First-principles data

## 4H-SiC, chlorine-on-carbon substitution complexed with an interstitial hydrogen atom, 4H polytype, charge 0, on the C site with 4 Si at 1.88 to 1.90 Å, atom: Cl with 4 Si at 2.21 to 2.61 Å, part of the defect
r2SCAN ΔSCF results
remark: such values missed their lab check, which had only other elements
Cl 2p binding energy minus that of chlorine substituting for carbon in charge state +3: -1.89 eV
Cl 2p initial-state CLS vs. Cl_C (q = +3): -1.95 eV
final-state screening term in ΔEB(Cl 2p) relative to Cl_C(q = +3): 0.06 eV

## non-crystalline Si₃N₄ with 4.3 surface NH₂ and 4.3 surface NH per square nanometer, reaction [C5HF6O2]* + MoO2Cl2 → Cl* + [C5HF6O2]MoO2Cl at a full inhibitor layer of hexafluoroacetylacetone (enol) (bound by Hhfac + NH2* → C5HO2F6* + NH3; 1.7 per nm²), 1.16 nm² cell
rev-vdW-DF2//r2SCAN+rVV10 results
remark: not checked against measurements; its edge-sharing tetrahedra may be unusually reactive; one patch of a glass that a learned potential made; the slab has a lower form
TS energy relative to separated reactants: 1.39 eV
reaction barrier from the adsorbed state: 1.72 eV
E(adsorbed products) − E(separated reactants): 0.06 eV
reaction energy between isolated reactants and isolated products: 0.50 eV

## orthorhombic antipolar HfO₂ (space group No. 61, Pbca) containing strontium on 3.12% of its cation sites and charge-balancing oxygen vacancies on 1.56% of its O sites, clamped to the polar phase's (111) plane at -2% biaxial strain, in its own lowest orientation, one quasi-random Hf31SrO63 cell
GGA-PBEsol results
remark: not checked against measurements
shortest lattice parameter of the pseudocubic cell: 4.969 Å
length of the middle pseudocubic axis: 5.039 Å
longest pseudocubic axis: 5.194 Å

## GaF₃(011̄2) (5-fold-coordinated site), ligand transfer F* + SiCl4 → Cl* + SiFCl3, which hands Cl to a top Ga atom (originally bonded to 5 F), 2.01 nm² cell
rev-vdW-DF2//r2SCAN+rVV10 results
remark: r2SCAN+rVV10 missed its lab check on barriers
energy barrier from the adsorbed state: 0.38 eV
TS energy relative to separated reactants: -0.15 eV
activation energy of the reverse reaction, measured from the adsorbed products: 0.64 eV
Ea,overall (largest rise from any state to a later one, incl. desorption): 0.38 eV

## gas-phase abstraction Ru(chd)(CO)3 + CH3 → Ru(cyclo[CH2CHCHCHCHCH])(CO)3 + CH4, chd: 1,3-cyclohexadiene
transition-state theory with Eckart tunneling on PW6B95-D3(BJ)//ωB97X-D3(BJ) results
remark: not checked against measurements
log₁₀ of the rate coefficient in cm³ molecule⁻¹ s⁻¹ at 100 °C in the high-pressure limit: -15.7
log₁₀ of the rate coefficient in cm³ molecule⁻¹ s⁻¹ at 200 °C in the high-pressure limit: -15.2
log₁₀ of the rate coefficient in cm³ molecule⁻¹ s⁻¹ at 300 °C in the high-pressure limit: -14.8
log₁₀ of the rate coefficient in cm³ molecule⁻¹ s⁻¹ at 400 °C in the high-pressure limit: -14.5

## diamond (C), gallium substitutional, in the growth that favours it most, with chemical potentials relative to the elements of 0 eV for Ga and 0.12 eV for C
r2SCAN with HSE06 band edges results
remark: not converged with the cell's size; not checked against measurements
formation energy at the VBM for charge state 0: 8.74 eV
formation energy at the VBM for charge state -1: 10.05 eV
formation energy (EF = Eg/2): 7.40 eV

## surface reaction IrH* → Ir* + H* on the Al/Ir-terminated IrAl(110) surface
RPBE//rev-vdW-DF2 results
intrinsic activation energy of the surface step, from the adsorbed reactant: 0.03 eV

## the reaction TiF2* + H* → TiF* + HF* on Al-terminated Al3Ti(110)
optB88-vdW//rev-vdW-DF2 results
remark: this method puts whole depositions too far uphill
ΔrE for separately adsorbed species: 2.19 eV

## reaction Ru(C2H5)Cp(CO)2* → Ru(C2H4)Cp(CO)2* + H* on Ru(0001)
harmonic transition-state theory on r2SCAN+rVV10//rev-vdW-DF2 results
remark: the same calculation in rev-vdW-DF2 missed its lab check on barriers
lg(k_fwd/s⁻¹) at 200 °C: 6.9
lg(k_fwd/s⁻¹) at 300 °C: 8.0
lg(k_fwd/s⁻¹) at 400 °C: 8.7
log10 kb (s⁻¹ per site, unit coverages) at 300 °C: -8.1
log10 of the reactive uptake coefficient per gas-surface collision at T = 300 °C: 0.0

## low-density amorphous InGaZnO₄ (4.75 g/cm³), O atom (bonded to 1 In, 1 Ga and 1 Zn; to 1 In, 1 Ga and 2 Zn without the defect; 2.56 Å from the defect) at an O vacancy (charge +2; the missing O was bonded to 1 In, 1 Ga and 1 Zn; nearest metals Zn at 2.3 Å, In at 3.3 Å, Ga at 3.3 Å and In at 3.6 Å)
LAK on r2SCAN geometries results
remark: such values missed their lab check; a learned potential made the glass
C_Q(¹⁷O): -3.23 MHz

## Ni2 cluster on freestanding monolayer MoS₂ with one in 16 top S atoms missing, lowest form found, unreacted with the surface
rev-vdW-DF2 results
remark: the same calculation in r2SCAN+rVV10 missed its lab check; each separated part has a vacancy of its own
per-atom dissociation energy of the supported cluster into isolated adatoms: -0.56 eV
energy required to detach a single atom from the cluster onto the bare surface as an isolated adatom: -1.11 eV

## 4-atom Co cluster on α-SiO₂(101) (cristobalite) with a surface F density of 4.9 nm⁻², lowest form found, unreacted with the surface
r2SCAN+rVV10 results
remark: this method missed its lab check; rests on an intact structure that is metastable against reacting with the surface
per-atom dissociation energy of the supported cluster into isolated adatoms: 1.86 eV
energy required to detach a single atom from the cluster onto the bare surface as an isolated adatom: 2.81 eV
average binding energy per atom of the supported cluster, free-atom reference (positive = bound): 2.14 eV
E_2 + E_2 − EN (adsorbed clusters, N the total number of atoms): 2.81 eV

## amorphous In-Ga-Zn oxide (In:Ga:Zn = 3:1:2), Ga atom (bonded to 4 O; 2.90 Å from the defect) at an O vacancy holding one H (charge +1; as H on metal; the missing O was bonded to 1 In, 1 Ga and 2 Zn; nearest metals Zn at 2.0 Å, Zn at 2.0 Å, In at 2.5 Å, Ga at 2.9 Å and Ga at 3.2 Å)
LAK on r2SCAN geometries results
remark: such values missed their lab check; a learned potential made the glass
NQCC C_Q for Ga-71: 20.2 MHz

## cubic Ir (Fm3̄m), freestanding 0.22 nm thick membrane with (111) surface orientation, made, 1 atomic layer
r²SCAN results
remark: the relaxation wasn't fully converged; magnetic here, unlike the bulk, perhaps spuriously
maximum atomic magnetic moment: 1.32 μB
Σμ_i over all atoms in the 1-atom cell: 1.32 μB

## hexagonal LuAuGe (P6₃mc), r2SCAN structure
GGA-PBEsol results
a-axis ρ₀λ figure of merit in the constant-mean-free-path approximation: 72.3 ×10⁻¹⁶ Ω m²
(ρ₀λ)_c, constant mean free path: 130 ×10⁻¹⁶ Ω m²
ratio λ/⟨σ⟩ of mean free path to direction-averaged conductivity (constant λ): 84.9 ×10⁻¹⁶ Ω m²

## thermal ALD of RuAl on Al-terminated RuAl(100) from [RuCl2(CO)3]2, then Al(C2H5)3, doses: 10 Pa for 2 s then 100 Pa for 10 s, with 5 s purges
a mean-field microkinetic model on optB88-vdW//rev-vdW-DF2 (worse than guessing on published processes) results
remark: this model missed its lab check; growth from the precursor alone may be false; the model has no sink for the precursor's carbon, so any that stays limits growth; no growth of RuAl, with solid Al2O3 favoured; that may be false, as this functional puts deposition too far uphill; the co-reactant alone keeps depositing its own metal
net number of Al atoms deposited per unit area per cycle at 300 °C: 0.00 atoms/nm²
net number of Ru atoms deposited per unit area per cycle at 300 °C: 0.00 atoms/nm²

## removal of one neutral hydrogen atom from gaseous S(O)H⁻ to leave SO⁻
ωB97M-V//ωB97X-D3(BJ) results
remark: not checked against measurements
dissociation energy at 0 K: 2.59 eV

## aqueous [Mn(H2O)6]²⁺, octahedral, sextet
ωB97M-V/SMD//B3LYP-D4 with no outer waters results
q_IAO(Mn): 1.48 e
IAO group charge averaged over the water ligands: 0.09 e
highest IAO charge on any H atom: 0.435 e
spin density condensed to the manganese atom: 4.81

## gaseous Ru(iPr-amd)2, iPr-amd: N,N'-diisopropylacetamidinato
PBE0-D3(BJ) results
minimum Ru-N distance from the central atom to a ligand: 2.071 Å
longest ruthenium-nitrogen distance from centre to ligand: 2.082 Å
IAO atomic charge at the Ru centre: 0.68 e
QTAIM atomic charge q(Ru) at the central atom: 0.98 e

## gaseous MnCl(CO)2, name: dicarbonylchloromanganese
PBE0-D3(BJ)//ωB97X-D3(BJ) results
remark: not checked against measurements; a ground state's spin is unsure
adiabatic electron affinity: 1.76 eV
anion vertical detachment energy: 2.25 eV

## monoclinic HfO₂, titanium-on-hafnium substitution complexed with an interstitial hydrogen atom, charge 0, spin 1/2, about C1 symmetry, nucleus: Hf with 7 O at 2.04 to 2.24 Å, 3.51 Å from the atom with the most spin
r2SCAN on HSE06 geometries results
remark: hardly checked against measurements for such a metal; the isotropic part lacks core polarization
isotropic component of the ¹⁷⁷Hf hyperfine tensor: 5.31 MHz
¹⁷⁷Hf dipolar HFC A_dip (A∥ = A_iso + 2A_dip): 0.17 MHz

## gaseous Ir(Me-amd)(CO)2⁻, doublet, anion of: dicarbonyl(N,N'-dimethylacetamidinato)iridium
ωB97X-D3(BJ) results
distance between the central Ir atom and a coordinating N atom: 2.198 Å
distance between the central Ir atom and a coordinating C atom: 1.833 Å
angle subtended at Ir by two C atoms: 96 °
narrowest C–Ir–N angle: 104 °
largest ∠C–Ir–N: 156 °
angle subtended at Ir by two N atoms: 60 °

## rutile TiO₂ supercell (12 formula units) containing 1 oxygen vacancy and 2 Lu substituting for Ti, lowest arrangement found, stress-free, space group Pm, the ideal rutile cell's axes a ≤ b, single domain at 0 K and fixed strain
GGA-PBEsol results
remark: the same calculation in r2SCAN+rVV10 missed its lab check; the rutile cell can't hold a distortion that may lower it; the cell is polar, so this may be a frozen ferroelectric's response; undoped rutile TiO2 comes out much too soft
directionally averaged static relative permittivity εr: 47.8
εs along a: 44.5
static permittivity in the b direction: 44.5
static dielectric tensor component εcc: 54.5

## wurtzite GaN (P63mc), Cu on Ga's site, charge +1, spin 3/2, about C3v symmetry, nucleus: Cu with 4 N at 1.96 Å, part of the defect and with the most spin
PBEsol on HSE06 geometries results
atomic spin population (Voronoi partitioning): 0.785 electrons

## polar orthorhombic ZrO₂ whose cation sites are 6.25% Al and 3.12% Ge, with 1.56% of the O sites vacant to compensate, stress-free, one quasi-random Zr29Al2GeO63 cell, single domain, axis 1 the long one and 3 along the polarization as counted from fluorite
GGA-PBEsol results
remark: not checked against measurements; the polar phase is strongly distorted
elastic modulus C44: 63 GPa
elastic modulus C55: 29 GPa
elastic modulus C66: 78 GPa

## amorphous In-Zn oxide (In:Zn = 2:1), O atom (bonded to 3 In at 2.05 to 2.26 Å), defect-free, quenched sample 2
r2SCAN with semicore states results
remark: such values missed their lab check; a learned potential made the glass
C_Q(¹⁷O): 4.74 MHz

## cobalt–rhenium neutral-atom pair in isolation, lowest electronic state found, classical scattering by the repulsive part of the potential, by centre-of-mass energy
scalar-relativistic LDA results
remark: not checked against measurements
elastic momentum-transfer cross section Qm at 100 eV: 3.88 Å²
elastic momentum-transfer cross section Qm at 300 eV: 2.61 Å²
elastic momentum-transfer cross section Qm at 1000 eV: 1.55 Å²
elastic momentum-transfer cross section Qm at 3000 eV: 0.873 Å²

## molecule of O₂ occupying an interstice in an amorphous oxide of Ga and Zn in the atomic ratio 1:1, at a site beside a void where it rests at charge 0 as a triplet O2 molecule, with O bonded to Zn at 2.46 Å, and O bonded to no metal
HISS results
remark: a learned potential made the glass; not checked against measurements, and a related check on crystals missed; one site in one model
(0/−2) level's depth below the conduction band minimum: 1.20 eV
(0/−1) level's depth below the conduction band minimum: 1.12 eV
(−1/−2) level's depth below the conduction band minimum: 1.27 eV

## iodine–rhenium neutral-atom pair in isolation, lowest electronic state found, spin-unrestricted
scalar-relativistic r2SCAN results
number of excess majority-spin electrons at a distance of 1.1 Å: 2
number of excess majority-spin electrons at a distance of 1.2 Å: 2
number of excess majority-spin electrons at a distance of 1.3 Å: 2
number of excess majority-spin electrons at a distance of 1.4 Å: 0.00
number of excess majority-spin electrons at a distance of 1.5 Å: 0.00
number of excess majority-spin electrons at a distance of 1.6 Å: 2

## clean Si(001)-2×1, with one Sn atom just under the site, reaction AsH3(g) → AsH2* + H* (dissociative adsorption) at the two atoms of one dimer (bare Si and bare Si), 2.36 nm² cell
HSE06-D3(BJ)//r2SCAN+rVV10 results
remark: not checked against measurements; the adsorbed state is at another site
E_ads before reaction (negative = bound): -1.21 eV

## the gas-phase dissociative ionization e⁻ + BMe(NH3) → B(NH3)⁺ + CH3 + 2 e⁻
PBE0-D3(BJ)//ωB97X-D3(BJ) results
remark: not checked against measurements
thermochemical threshold at 0 K: 9.76 eV

## CaPtSn (Pnma), r2SCAN structure, axes b < a < c
r2SCAN+SOC + Boltzmann transport with a constant relaxation time results
remark: the same calculation in r2SCAN missed its lab check on Hall coefficients for a constant mean free path; the mean Hall coefficient's sign depends on the scattering that is assumed
ordinary low-field Hall coefficient RH for B ∥ a at 295 K (negative for electrons): 4.79 ×10⁻¹⁰ m³/C
ordinary RH at 295 K (H ∥ b, low-field limit, negative if electron-like): -4.05 ×10⁻¹⁰ m³/C
ordinary weak-field Hall coefficient at 295 K with the field along the c axis (negative for electron-like carriers): -1.29 ×10⁻¹⁰ m³/C
directional mean of the ordinary Hall coefficient for ωcτ ≪ 1 at 295 K (RH < 0 for electrons): -0.181 ×10⁻¹⁰ m³/C